Computed values

With RPBE//r2SCAN+rVV10, we obtain for the reaction O-SnBr3* + H2O → O-SnBr2(OH)* + HBr (co-reactant's ligand exchange; following O-H* + SnBr4 → O-SnBr3* + HBr; the grafted Sn is bonded to one O and one OH of the surface) on hydroxylated bixbyite In₂O₃(111) surface with a bridging OH density of 3.4 nm⁻² (in-plane supercell area 1.78 nm²) (remark: r2SCAN+rVV10 missed its lab check on barriers; a higher saddle may lie on the way; a lower path may exist; the barrier may be largely the molecule's release from another site) a transition-state energy relative to the adsorbed state of 1.32 eV, a relative energy of the transition state (zero = separated reactants) of 0.87 eV, a ΔE‡_rev (adsorbed products) of 0.13 eV and an energetic span of the reaction path, desorption included (largest rise from any state to a later one) of 1.32 eV. With r2SCAN+rVV10, we obtain for non-polar orthorhombic (Pbcn) Hf0.5Zr0.5O2 with N on 3.12% of the anion sites and F on 3.12% of the anion sites (stress-free, one quasi-random Hf16Zr16O60N2F2 cell) (remark: not checked against measurements) a shortest cell edge in the pseudocubic setting of 4.980 Å, a second-longest pseudocubic lattice parameter of 5.199 Å and a maximum pseudocubic lattice parameter of 5.655 Å.